Computed values

According to rev-vdW-DF2, NbWSe2Te2 (space group Cm) has a density of states N(E) averaged over approximately EF ± 0.4 eV of 0.612 states/eV per atom. According to LDA+U, a (0 0 1) slab of LiCrGe2O6 (space group No. 15) (10.2 Å film) has a net magnetization of 0.30 μB per atom. At the r²SCAN level, a S_Br center (site 3 of 4) in Sc7CBr12 (space group No. 146) (1 in 24) shows a cell length a of 13.72 Å, a unit cell dimension c of 9.270 Å, an average distance from the dopant site to its 3 nearest neighbors of 2.550 Å and a change in cell volume per atom of -0.910 %. According to HSE06, a neutral N_i center in TiPt6Ga (space group No. 123) (32-atom cell, from the pure elements) (remark: doubtful: it includes the strain energy of another functional's geometry) has an E_form of 2.82 eV. According to HSE06, LaCuW2O8 (space group No. 2) has a computed width of the largest electronic gap close to EF of 2.901 eV and a computed E_gap (HOMO-LUMO) of 2.901 eV. At the PBEsol level, a (0 1 0) slab of Li2ZrO3 (space group No. 65) (19.0 Å film) shows a VBM depth below vacuum of 5.95 eV. According to vdW-DF2, a neutral V_Ag center (16-fold site) in CaAg5 (space group No. 216) (24-atom cell, Ca-rich) (remark: doubtful: a label or description may not fit the structure that was computed) has an E_form of 0.23 eV. At the r²SCAN level, W substituting for Al in A15 Mo3Al (space group Pm-3n) (1 in 8) shows a cell length a of 4.964 Å, an average distance from the dopant site to its 12 nearest neighbors of 2.788 Å and a change in cell volume per atom of 0.779 %. According to r²SCAN, a Pb_Mg center in MgO2 (space group No. 205) (1 in 16) has a cell length a of 4.900 Å, an average distance from the dopant site to its 6 nearest neighbors of 2.433 Å and a change in cell volume per atom of 4.120 %. According to PBEsol, a (0 1 0) slab of Au3In4Sb2 (space group No. 71) (7.0 Å film) (remark: doubtful: the cell's symmetry or starting geometry may have kept it from a lower structure) has a density of states N(E) averaged over approximately EF ± 0.2 eV of 0.438 states/eV per atom. According to r²SCAN+rVV10, a freestanding sheet of ordered Sn0.5Ge0.5S0.5Se0.5 (space group No. 11) (2 layers) has a VBM depth below vacuum of 4.95 eV. At the LDA level, Ni substituting for Ga in TlSe-type InGaTe2 (space group I4/mcm) (1 in 8) (remark: doubtful: the moment doesn't fit the electron count, so bands are partly filled on this k-mesh) shows a total spin magnetic moment of the cell of 1.865 μB and a maximum local spin moment of 0.830 μB. According to PBEsol, a neutral V_Ta center (next to 12 Fe and 4 Ta) in MgTa3Fe8 (space group No. 156) (36-atom cell) has a density of states N(E) averaged over approximately EF ± 0.4 eV of 1.099 states/eV per atom, a spin polarisation of the electronic states near the Fermi level of -1.36 % and a maximum local spin moment of 1.459 μB. At the SevenNet-0+D3(BJ) (machine-learned potential) level, Br substituting for O (4-fold site) in bridgmanite (MgSiO3) (space group Pnma) (1 in 24) shows a substitutional energy of 8.56 eV. At the PET-OMat-S (machine-learned potential) level, a neutral Ge_Mg center in YbMgGe (space group No. 62) (24-atom cell, from the pure elements) (remark: doubtful: it relaxed to a cell whose proportions differ from the given one's by over 8%) shows an E_form of 0.27 eV. At the HSE06 level, a neutral V_Ge center (next to 2 Ge, 3 Si and 5 W) in ordered W0.8Mo0.2GeSi (space group No. 8) (30-atom cell) shows a density of states N(E) averaged over approximately EF ± 0.4 eV of 0.287 states/eV per atom.